Simulation summary

Crystal & Case & Method & Remark & Result \\
\hline
Pt(111) with one top-layer Pt atom replaced by Ni & - & RPBE on rescaled rev-vdW-DF2 geometries & the same calculation in rev-vdW-DF2 missed its lab check on pure metals; reference state: magnetic, but relaxed without spin & solute segregation energy (zero at the corresponding site 4.6 Å deep, negative where this site is more stable) 0.53 eV \\
simulation model 2 of a non-crystalline SiO₂ layer over non-crystalline InGaZnO₄ & Ga atom (bonded to 4 O at 1.78 to 1.88 Å; 2.3 Å into the amorphous InGaZnO4 from the interface) in a stack & r2SCAN ΔSCF on HSE06 geometries & atoms' shifts narrowly missed their lab check; one small model of the interface & Ga 2p XPS peak shift towards higher binding energy from the average position inside the amorphous InGaZnO₄ -0.08 eV \\